Calculated properties

Q: What does optB88-vdW//rev-vdW-DF2 give for the reaction CH3CH2OH* → CH3CHOH* + H* on Ru(0001) precovered with 1.3 COD per nm² (1.59 nm² cell, cod: 1,5-cyclooctadiene) (remark: the same calculation in rev-vdW-DF2 missed its lab check on clean surfaces' barriers; any barrier to entering the layer is left out)?
A: The saddle-point energy with respect to the gaseous reactant is 0.20 eV.

Task: estimate the r²SCAN+rVV10//rev-vdW-DF2 result for the loss of one H atom from adsorbed RhH(PF3)4 to the Rh(111) surface, leaving Rh(PF3)4* and H*, at a CO precoverage of 5.7 per nm² (cell cross-section 1.57 nm^2) (remark: the same calculation in rev-vdW-DF2 missed its lab check on clean surfaces' barriers; any barrier to entering the layer is left out; the slab's lower magnetic state isn't used).
Answer: saddle-point energy with respect to the gaseous reactant -2.07 eV

Task: estimate the RPBE//rev-vdW-DF2 result for the reaction Mo(PhEt)2* → Mo(PhEt)* + PhEt* on Mo(321) precovered with 5.4 CO per nm² (1.67 nm² cell, PhEt: ethylbenzene).
Answer: saddle-point energy with respect to the gaseous reactant -0.63 eV and change in transition-state energy from the clean surface, with both energies relative to the gas 1.99 eV

Q: What does RPBE//rev-vdW-DF2 give for the reaction HCOOH* → COOH* + H* on Ir(211) precovered with 12.8 F per nm² (1.09 nm² cell) (remark: the layer rearranges into a higher form than its reference, and a lower one may exist; any barrier to entering the layer is left out)?
A: The saddle-point energy with respect to the gaseous reactant is 1.63 eV.